Calculated properties

According to rev-vdW-DF2, the reaction Si3H8* → SiH3SiH2SiH2* + H* on Si-terminated PtSi(011) (axes b < a < c) precovered with 5.1 F per nm² (1.58 nm² cell) has a Si-H distance in the transition state (breaking bond) of 2.01 Å, a magnitude of the transition state's imaginary frequency (rigid slab) of 308 cm-1, a net Bader charge on the adsorbate in the transition state of 0.47 e and a zero-point correction to the forward barrier of -0.05 eV. At the rev-vdW-DF2 level, SiHCl3* → SiCl3* + H* on Ni/Si-terminated NiSi(111) with 0.6 iPr-dad per nm² (1.54 nm² cell, iPr-dad: 1,4-diisopropyl-1,4-diazabutadiene) shows a Si-H distance in the transition state (breaking bond) of 1.55 Å, a magnitude of the transition state's imaginary frequency (rigid slab) of 89 cm-1, a net Bader charge on the adsorbate in the transition state of -0.14 e and a zero-point correction to the forward barrier of -0.03 eV. At the rev-vdW-DF2 level, the surface reaction SiH2I2(a) → SiHI2(a) + H(a) on the Si termination of TaSi2(10-12) in the presence of 11.8 preadsorbed Si atoms per nm² (cell cross-section 1.53 nm^2) shows a Si-H distance in the transition state (breaking bond) of 1.64 Å, a magnitude of the transition state's imaginary frequency (rigid slab) of 84 cm-1, a net Bader charge on the adsorbate in the transition state of -0.25 e and a zero-point correction to the forward barrier of -0.09 eV.